First-principles data

crystal  space group  theory  result
ilmenite-type MgMnO3  -  r2SCAN+U  K0 182 GPa
LiAgSnCl6  P-31c, no. 163  r2SCAN + SOC  spin splitting ΔEVB 0.00 meV; VB spin-splitting coefficient α 0.00 eV Å; SOC-induced conduction-band spin splitting 0.00 meV; coefficient α of the linear-in-k spin splitting in the conduction band 0.00 eV Å
Zr3Co3Si  C2/m  r2SCAN meta-GGA  electric field gradient Vzz at Si 2.63 ×10²¹ V/m²; Si quadrupolar asymmetry parameter ηQ 0.32
Ba2FeSbO6  Fm-3m, no. 225  r2SCAN+U  average net Bader charge per Ba atom 1.58 e; average net Bader charge per Fe atom 1.96 e; average net Bader charge per Sb atom 3.00 e; average net Bader charge per O atom -1.35 e